Simulation summary

Compound & Symmetry & System & Method & Cell volume per atom [Å³/atom] \\
\hline
germanium carbide & P$\bar{6}$m2 & - & GFN1-xTB (tight binding) & 13 \\
In$_2$GaTe$_3$ & P$\bar{3}$m1 & +2% biaxial strain in the (0001) plane & r2SCAN meta-GGA & 29 \\
CaInO2Cl & C2/m & - & DFT-LDA & 17 \\
Mo$_2$RuAg & P4mm & - & r2SCAN meta-GGA & 16 \\
In$_5$AlSb$_5$As & P3m1 & - & r2SCAN meta-GGA & 33 \\
ordered Sn$_{0.5}$Ge$_{0.5}$Se$_{0.5}$Te$_{0.5}$ & P4mm & - & GGA-PBEsol & 27 \\
V$_2$Co$_3$Al & P4/mmm & - & optPBE-vdW & 12 \\
In$_5$N$_2$As$_3$ & I$\bar{4}$m2 & - & optB88-vdW & 24 \\
WMo$_2$ & P$\bar{1}$ & -1.5% biaxial strain in the (010) plane & GGA-PBEsol & 15 \\
ordered AlP$_{0.4}$As$_{0.2}$Sb$_{0.4}$ & I$\bar{4}$m2 & - & PET-MAD-S 1.6 (machine-learned potential) & 24 \\
HfPdNi & I4mm & - & GGA-PBEsol & 15 \\
MAX-phase Zr$_2$InN & - & - & HSE06 hybrid DFT & 17 \\